## PtNiSi₂ [#31], neutral V_Ni, 32-atom cell, from the pure elements
PBE results
formation enthalpy: 1.78 eV

## bcc niobium, neutral Hᵢ, 32-atom cell, from the pure elements
PBE results
formation enthalpy: -0.43 eV